## Fe₂AgAl₃ in P4/mmm
GGA-PBEsol results
magnetic moment: 0.13 μB per atom

## MgMn₂Se₂Te in Imm2, fixed MgZn₂Se₂Te cell
HSE06 results
magnetic moment: 1.67 μB per atom